## monoclinic ZrO2, Ta–Sc defect pair (Ta_Zr–Sc_Zr), charge -1, spin 1/2, about C1 symmetry, nucleus: Zr with 7 O at 2.05 to 2.28 Å, 3.45 Å from the atom with the most spin
PBEsol on HSE06 geometries results
remark: hardly checked against measurements for such a metal; the isotropic part is numerically unsure by about 3 MHz; the isotropic part lacks core polarization
a_iso(⁹¹Zr): -12.6 MHz

## HfZrO4 in Pc, H–Sc defect pair (H_i–Sc_Hf), polar orthorhombic phase, Hf and Zr in alternate (001) planes, charge -1, spin 1/2, about C1 symmetry, nucleus: Zr with 7 O at 2.05 to 2.25 Å, 3.54 Å from the atom with the most spin
HSE06 results
remark: hardly checked against measurements for such a metal; this charge is never the stable one; much of the isotropic part may be the PAW potential's error; the isotropic part is numerically unsure by about 3 MHz; the orbital term is left out, and may be large; the isotropic part lacks core polarization
a_iso(⁹¹Zr): -13.3 MHz

## zircon-type ZrSiO4, vacancy–Al defect pair (V_O–Al_Si), charge +2, spin 1/2, about C1 symmetry, nucleus: Zr with 8 O at 2.11 to 2.31 Å, 2.18 Å from the atom with the most spin
PBEsol on HSE06 geometries results
remark: the isotropic part is numerically unsure by about 3 MHz; the isotropic part lacks core polarization
a_iso(⁹¹Zr): 9.25 MHz